First-principles data

formula & space group & case & theory & remark & result & measured \\
\hline
La$_6$C$_2$N & C2/m, monoclinic & - & vdW-DF-C09 & doubtful: it includes the strain energy of another functional's geometry & formation enthalpy -0.47 eV per atom & - \\
hcp Ni & P6$_3$/mmc, hexagonal & (10-11) face, 9.4 Å slab & GGA-PBEsol & - & surface energy σ 2.42 J m-2 & Ni (fcc, Fm-3m): mean surface energy = 1.8 J/m² \\